DFT results

Formula, Case, Method, Remark, Result
second intermediate in the aqueous cleavage of the Si-O bond of Si(OSiH3)2F-OSiH3 (a cluster model of SiO2) by HF with acetic acid, "3 further explicit waters, etchant at 1 mol/L, its parts already together, associative path; at this point: adduct", B3LYP-D4/C-PCM, -, Si(central)–O(leaving) bond length 1.903 angstrom
initial intermediate in aqueous-phase Si–O bond breaking by NH3 in the SiF3–OSi(OH)3 cluster model of SiO2, "3 further explicit waters, etchant at 1 mol/L, associative path; at this point: adduct", B3LYP-D4/C-PCM, -, Si(central)–O(leaving) bond length 1.636 angstrom; length of the new Si-N bond 1.925 angstrom; entering group–reaction centre–leaving group bond angle 89 degrees
gas-phase reaction Si(OCH3)3(CH2CH2CH3) + HOSiH2OSiH2OH → Si(OCH3)2(CH2CH2CH3)(OSiH2OSiH2OH) + CH3OH, second reactant: a molecular model of a pair of neighbouring silanols; surface modeled: silica, ωB97X-D3(BJ), -, "new Si–O bond length in the first product 1.62 angstrom; Si-O Mayer BO (bond formed, product 1) 1.17; new H–O bond length in the first product 0.98 angstrom; H-O Mayer BO (bond formed, product 1) 0.91; q_Hirshfeld(Si) at the reaction site in the first product 0.53 e; length of the newly formed H–O bond in the second product 0.96 angstrom"
second transition state in the aqueous cleavage of the Si-O bond of Si(OH)3-OSi(OH)3 (a cluster model of SiO2) by HF with acetic acid, "3 further explicit waters, etchant at 1 mol/L, its parts already together, associative path; at this point: H transfer", B3LYP-D4/C-PCM, -, Si(central)–O(leaving) bond length 1.899 angstrom; magnitude of the imaginary frequency ν‡ 537 1/cm
first transition state in the aqueous cleavage of the Si-O bond of SiH(OSiH3)2-OSiH3 (a cluster model of hydrogen silsesquioxane) by H3PO4, "3 further explicit waters, etchant at 1 mol/L, associative path; at this point: Si-O forms", B3LYP-D4/C-PCM, -, Si(central)–O(leaving) bond length 1.664 angstrom; magnitude of the imaginary frequency ν‡ 79 1/cm; forming Si–O bond distance 2.228 angstrom; forming bond–leaving group bond angle 84 degrees
intermediate in the aqueous cleavage of the Si-O bond of Si(CH3)2(OH)-OSiH3 (a cluster model of a low-k organosilicate) by water, "3 further explicit waters, in pure water, associative path; at this point: adduct", B3LYP-D4/C-PCM, -, Si(central)–O(leaving) bond length 1.813 angstrom
second saddle point along the reaction path for Si–O bond rupture by HF in water-solvated Si(OSiH3)(OH)2-OSiH3 (cluster model for SiO2), "6 further explicit waters, etchant at 1 mol/L, associative path; at this point: 2 H transfers", B3LYP-D4/C-PCM, -, Si(central)–O(leaving) bond length 1.867 angstrom; magnitude of the imaginary frequency ν‡ 581 1/cm
the second transition state in the aqueous cleavage of the Si-O bond of Si(OH)2-O in the ring Si(OH)2O(Si(OH)2O) (a cluster model of strained SiO2) by acid hydrolysis with H3O⁺, "3 further explicit waters, etchant at 1 mol/L, associative path; at this point: Si-O breaks and 2 H transfers", B3LYP-D4/C-PCM, the vibrations don't confirm a saddle, Si(central)–O(leaving) bond length 1.829 angstrom; magnitude of the imaginary frequency ν‡ 18 1/cm
intermediate in the aqueous cleavage of the Si-O bond of Si(OSiH3)2(CH3)-OSiH3 (a cluster model of a low-k organosilicate) by F⁻, "3 further explicit waters, etchant at 1 mol/L, associative path; at this point: adduct", B3LYP-D4/C-PCM, -, Si(central)–O(leaving) bond length 1.815 angstrom; length of the new Si-F bond 1.760 angstrom; entering group–reaction centre–leaving group bond angle 175 degrees
third transition state in the aqueous cleavage of the Si-O bond of Si(OH)3-OSi(OH)F2 (a cluster model of SiO2) by acid hydrolysis with H3O⁺, "3 further explicit waters, etchant at 1 mol/L, associative path; at this point: Si-O breaks and H transfer", B3LYP-D4/C-PCM, -, Si(central)–O(leaving) bond length 2.170 angstrom; magnitude of the imaginary frequency ν‡ 169 1/cm
the second transition state in the aqueous cleavage of the Si-O bond of Si(OH)3-OSi(OH)3 (a cluster model of SiO2) by OH⁻ with N(CH3)4⁺, "3 further explicit waters, etchant at 1 mol/L, its parts already together, associative path; at this point: Si-O breaks", B3LYP-D4/C-PCM, -, Si(central)–O(leaving) bond length 2.231 angstrom; magnitude of the imaginary frequency ν‡ 156 1/cm
fourth transition state in the aqueous cleavage of the Si-O bond of Si(NH2)2(OH)-OSiH3 (a cluster model of silicon oxynitride) by HF, "3 further explicit waters, etchant at 1 mol/L, associative path; at this point: Si-F forms", B3LYP-D4/C-PCM, -, Si(central)–O(leaving) bond length 1.654 angstrom; magnitude of the imaginary frequency ν‡ 130 1/cm; forming Si–F bond distance 2.505 angstrom; forming bond–leaving group bond angle 179 degrees